Calculated properties

hydroxylated MgO(111), with 13.1 bridging OH per nm², surface Mg atom (bonded to 5 O, and to O of the adsorbate; 1.1 Å below the adsorbate-free surface's top heavy atom; one of 3 alike) beside reacted atomic O (turned into HO2 (with OH from the slab, on Mg)), coverage 1.09 per nm² by r²SCAN on r²SCAN+rVV10 geometries (remark: other products may be lower) → atoms-in-molecules (AIM) charge on Mg in the ground state 1.67 e, atoms-in-molecules (AIM) charge on Mg with the core vacancy present and its charge counted 2.31 e, range of initial-state Mg 2p3/2 core-level shifts among like atoms (max − min) 0.15 eV